DFT results

Q: What does DD-RSH-CAM give for a substitutional S impurity (SSi) in Si (remark: unreliable, as a larger cell changes the relaxation energy greatly)?
A: The mean phonon energy ħω for electron capture at q = +2 is 41 meV.

Task: estimate the DD-RSH-CAM result for a Mn atom occupying a Si lattice site (MnSi) in zinc-blende Ge0.5Si0.5 (remark: may be too deep; unreliable, as a larger cell changes the relaxation energy greatly; this method missed its lab check on levels).
Answer: mean phonon energy ħω for electron capture at q = 0 32 meV